According to HISS+SOC, elpasolite Cs2F6LuNa has a highest Γ-point phonon frequency of the simulation cell of 481.8 cm-1.